DFT results

With r²SCAN+rVV10, we obtain for Ga5Al3Co6 [Pm, no. 6] (remark: doubtful: it includes the strain energy of another functional's geometry) an energy of formation of -0.27 eV/atom. Calculations on Ti3Sn [Pmmn] with vdW-DF-cx (remark: doubtful: it includes the strain energy of another functional's geometry) yield an energy of formation of -0.32 eV/atom. Calculations on ZnHgSSe [Pm, no. 6] with r²SCAN yield an energy of formation of -0.55 eV/atom. Calculations on Ga3V4Ta4Ge [P2/m, no. 10] with GGA-PBEsol yield an energy of formation of -0.27 eV/atom. Calculations on Zn4S3Te [I-42m] with GGA-PBEsol yield an energy of formation of -0.69 eV/atom. With HSE06, we obtain for Pd2W [I4/mmm, no. 139] (remark: doubtful: it includes the strain energy of another functional's geometry) an energy of formation of -0.06 eV/atom. Calculations on InAu2Sr [P63/mmc, no. 194] with MACE-MPA-0 (machine-learned potential) yield an energy of formation of -0.59 eV/atom. With MS2, we obtain for PbSr4O6 [R-3c, no. 167] an energy of formation of -2.45 eV/atom. With r²SCAN, we obtain for Sn3Pd2RhY3 [P-62m, no. 189] an energy of formation of -1.01 eV/atom. With rev-vdW-DF2, we obtain for ReTa3Se8 [Imm2, no. 44] (remark: doubtful: it includes the strain energy of another functional's geometry) an energy of formation of -0.72 eV/atom. Calculations on Hf2Ti2N3 [C2/m] with HSE06 (remark: doubtful: it includes the strain energy of another functional's geometry) yield an energy of formation of -1.66 eV/atom. With r²SCAN, we obtain for ZnFrI3 [Cmc21, no. 36] an energy of formation of -1.29 eV/atom. Calculations on Pt12VTa3 [Fmm2, no. 42] with r²SCAN yield an energy of formation of -0.69 eV/atom. Calculations on InPdCa4 [C2/c, no. 15] with GGA-PBEsol yield an energy of formation of -0.44 eV/atom. With r²SCAN+SOC, we obtain for BiPdTe [P213, no. 198] (remark: doubtful: it includes the strain energy of another functional's geometry) an energy of formation of -0.31 eV/atom. Calculations on Rh3NiCo4Ru4 [Fmm2, no. 42] with GGA-PBEsol yield an energy of formation of 0.11 eV/atom. With HSE06+D3(BJ), we obtain for PdPt2Te3Se3 [P31m, no. 157] an energy of formation of -0.45 eV/atom. Calculations on Hf4Pt4AlInSb2 [I-4] with N12 yield an energy of formation of -0.86 eV/atom. Calculations on aluminium selenide [Cmc21, no. 36] with optB88-vdW yield an energy of formation of -0.91 eV/atom. Experimentally, Al2Se3 (phase not stated) has a formation enthalpy of -135 kcal/mol (298 K). Calculations on Rb2YScS4 [P-3m1] with PET-OMat-S (machine-learned potential) yield an energy of formation of -1.79 eV/atom. Calculations on In2SiS3 [P-1, no. 2] with LDA (remark: doubtful: it includes the strain energy of another functional's geometry) yield an energy of formation of -0.50 eV/atom. With r²SCAN+rVV10, we obtain for AgRbO2 [Cmcm, no. 63] (remark: doubtful: it relaxed to a cell whose proportions differ from the given one's by over 8%) an energy of formation of -0.78 eV/atom. Calculations on NbPd4 [I4/m] with LDA (remark: doubtful: it includes the strain energy of another functional's geometry) yield an energy of formation of -0.36 eV/atom. With BEEF-vdW, we obtain for GaVO3 [Cmcm, no. 63] (remark: not the ground state; doubtful: it includes the strain energy of another functional's geometry) an energy of formation of -1.96 eV/atom.